Computed values

crystal, system, method, remark, length of the shortest adsorbate-to-surface Ga-N bond [Å]
adsorbed (CH3)3Ga on a bare TiN(100) surface, "molecular adsorbate, areal density 0.86 nm⁻²", rev-vdW-DF2, -, 2.11
"GaEt3 adsorbed on bare cubic TaN(100), distorted", "molecular adsorbate, areal density 0.65 nm⁻²", vdW-DF2, "the thin slab distorts; the surface is metastable, as it has a lower form", 2.23